- amorphous InGaO_x (In/Ga = 2/1), O atom (bonded to 2 In and 1 Ga; 2.30 Å from the defect) at interstitial H (charge +1; as a hydroxyl; nearest metals In at 2.4 Å, In at 2.4 Å, In at 3.0 Å, Ga at 3.1 Å and Ga at 3.1 Å): DFT (r2SCAN) (remark: such values missed their lab check; a learned potential made the glass) quadrupole coupling C_Q of ¹⁷O 5.86 MHz, field-gradient asymmetry η 0.38
- clean Au(111), N atom (in C2H6N; bonded to 2 C, and to 2 Au of the surface) of the adsorbed product of the step SiMe3(NMe2) → SiMe3* + NMe2*, coverage 0.86 per nm²: PBEsol ΔSCF on r2SCAN+rVV10 geometries (remark: not checked against measurements; the real surface's full reconstruction is left out; the product may have lower forms) core-level N 1s binding-energy shift (relative to N bonded to 2 C and Si in gaseous SiMe3(NMe2), after adding the adsorbate-free surface's work function) -0.96 eV